Computed values

Task: estimate the DFT (r2SCAN) result for the (331) surface of Mg2AgAl (Fm-3m).
Answer: γ_surf 0.78 J m⁻²

Q: What does r2SCAN+rVV10 give for the (311) facet of cubic ordered In0.75Ga0.25Bi (P-43m)?
A: The γ_surf is 0.49 J m⁻².

Task: estimate the r2SCAN+U+rVV10 result for the (0001) facet of trigonal Mn2ZnO6 (P-31m).
Answer: γ_surf 0.89 J m⁻²

Task: estimate the DFT (r2SCAN) result for the (010) facet of orthorhombic Ti2HfC (Cmmm).
Answer: γ_surf 2.01 J m⁻²

Task: estimate the DFT (r2SCAN) result for the (100) facet of tetragonal ScSr4Ba11O16 (I4/mmm).
Answer: γ_surf 0.36 J m⁻²

Task: estimate the DFT (LDA) result for the (01-11) surface of NiAuSn2 (P-3m1) (no spin).
Answer: γ_surf 1.25 J m⁻²

Task: estimate the DFT (r2SCAN) result for the (100) facet of orthorhombic cesium dinitramide (Pca21).
Answer: γ_surf 0.14 J m⁻²

Task: estimate the DFT (r2SCAN) result for the (11-3) surface of Fe2Co13 (C2/m).
Answer: γ_surf 2.43 J m⁻²

Q: What does DFT (r2SCAN) give for the (100) facet of tetragonal aluminum arsenate (I-4)?
A: The γ_surf is 1.01 J m⁻².

Task: estimate the DFT (r2SCAN) result for the (10-10) facet of trigonal diiron silicide (P-3m1).
Answer: γ_surf 2.18 J m⁻²

Q: What does DFT (r2SCAN) give for the (120) facet of orthorhombic AuKCs2Ge4 (Pmmn) (remark: perhaps lowered by a distortion)?
A: The γ_surf is 0.24 J m⁻².

Task: estimate the DFT (r2SCAN) result for the (010) facet of monoclinic Zn2CdS3 (Cc).
Answer: γ_surf 0.50 J m⁻²

Task: estimate the DFT (r2SCAN) result for the (310) facet of orthorhombic NbNi2BO6 (Pnma).
Answer: γ_surf 1.17 J m⁻²

Q: What does DFT (r2SCAN) give for the (001) facet of orthorhombic Ga7Sr2Li (C222)?
A: The γ_surf is 0.88 J m⁻².

Q: What does r2SCAN+rVV10 give for the (015) surface of ZnGaSnBi3 (Imm2)?
A: The γ_surf is 0.51 J m⁻².

Q: What does DFT (r2SCAN) give for the (110) facet of tetragonal AlGaMgO4 (P4122) (remark: may be polar)?
A: The γ_surf is 2.29 J m⁻².